First-principles data

- GeSiO4 in P3121: HSE06 calculated minimum direct band gap 6.61 eV
- spinel Ni2GeO4, temperature: 300: Boltzmann equation in PET-OMat, on a structure that the potential relaxed and DFT didn't (remark: without scattering by spins) average κL at 300 K (MLIP, BTE) 28.94 W/(m K), MLIP-BTE lattice thermal conductivity κL in the best-conducting direction at 300 K 28.94 W/(m K), smallest principal value of the MLIP-based BTE lattice thermal conductivity tensor at 300 K 28.94 W/(m K), max-to-min anisotropy ratio of the phonon thermal conductivity at 300 K from BTE calculations with a machine-learned force field 1.00, isotropic average of κl at 300 K in the absence of isotopic disorder (MLFF-based Boltzmann transport calculation) 29.85 W/(m K), lattice contribution to the a-axis thermal conductivity at 300 K (MLFF + BTE) 28.94 W/(m K)
- Ga3O3(PO4) in R3m: r2SCANh, of the electrons alone, at long wavelengths optical anisotropy Δn 0.013, refractive index (RI) 1.761
- Ag4Zn3 in I4/mmm: r²SCAN calculated density 9.39 g/cm^3, energy above the convex hull of competing phases 21 meV atom⁻¹, density of states at the Fermi level 0.26 per eV per atom
- TiNbC2 in R-3m: anisotropic Eliashberg theory in r2SCAN anisotropic Eliashberg Tc with the r2SCAN functional (incl. SOC correction, if any) 5.4 K
- GdRu3B2 in P6/mmm: r²SCAN net magnetic moment μ 1.1 Bohr magnetons per atom
- double perovskite Ba2NiWO6: derived from displacements and Berry phases for the dielectric response (r2SCAN+U) mean wavenumber of the polar vibrational modes 209 cm^-1
- Mg3Al2S6(10-10) in R3: r2SCAN+rVV10 surface formation energy 0.7 J m-2
- CaBe2P2 in P-3m1: r2SCAN+rVV10 ΔHf -0.9 eV per atom
- Na6PdF8(100) in Fm-3m: r²SCAN surface formation energy 0.3 J m-2
- ordered AgAlTe0.5Se1.5 in C2: HSE06 calculated minimum direct band gap 2.17 eV, calculated density 5.02 g/cm^3, energy above the convex hull of competing phases 10 meV atom⁻¹
- Hg4BeSe5 in I-4, start: HSE06: G0W0 from HSE06 smallest direct quasiparticle gap from G0W0 on top of HSE06 0.81 eV, G0W0 offset of the lowest direct gap above the band gap (HSE06 starting point) 0.00 eV